Simulation summary

clean IrO$_2$(110), recoil ejection of O from the surface, outermost surface O, 2-fold coordinated to Ir, one run after a 5.914 eV kick straight out along the normal, lateral cell area 1.20 nm², 0 K by r2SCAN molecular dynamics => peak pull-back force F$_{max}$(O) 4.79 eV/Å, vertical rise Δz of O at maximum force 0.45 Å, polar ejection angle θ as the O clears the surface 2 deg, lateral kinetic energy of the O atom as it clears the surface 0.00 eV, E$_{kin}$ of the slab at the instant the ejected O clears the surface 0.09 eV, max. displacement in the slab as the O gets clear 0.15 Å